First-principles data

Formula & Case & Theory & Remark & (+1/0) charge transition level above the VBM of 4H-SiC [eV] \\
\hline
a Si dangling bond (backed by two C and one N) with added O near the interface of nitrided SiO2 on 4H-SiC(11-20) & 0.7 Å into the 4H-SiC from interface 2 & HSE06 & one site in one model; one charge is only metastable; a lower structure may be missing; the passivant also bonds to other atoms; this method missed its lab check & -0.64 \\